compound  symmetry  system  method  result
Sc8Ti9PtB36  No. 166  (01-12) surface  DFT (r2SCAN)  surface energy σ 2.69 J m-2
SrPo  Fm-3m  -  DFT (r2SCAN)  magnetic moment per atom 0.00 μ_B/atom
half-Heusler YNiSb  -  (100) surface, no spin  r²SCAN+rVV10  workfunction 3.40 eV
ScHf3N4  No. 221  Fe interstitial  DFT (r2SCAN)  excess volume of the cell with one added Fe atom over the pristine cell 15.4 Å^3; net spin moment change of the simulation cell after inserting one iron atom 0.00 μB
Ca2Mn3O8  No. 12  (100) surface  r²SCAN+U+rVV10  ionisation potential from a semi-local functional 3.12 eV; electron affinity at the semilocal level 1.07 eV
TaMoN  No. 129  -  r²SCAN+rVV10  magnetic moment per atom 0.00 μ_B/atom
HfSnO4  P2/c  -  G₀W₀@r²SCAN, before the exciton  computed G₀W₀ quasiparticle gap (excitonic effects neglected) 5.66 eV
Ti2V4O9  No. 165  -  r²SCAN+rVV10  formation enthalpy -2.94 eV/atom